DFT results

## B1 aluminum nitride, (110) slab, 4.3 Å film
DFT-PBEsol results
work function: 4.41 eV
experiment: AlN (P63mc): work function = 4.7 eV

## TaWSi4 (Cmmm, no. 65), (100) slab, 6.9 Å film
DFT-PBEsol results
work function: 4.34 eV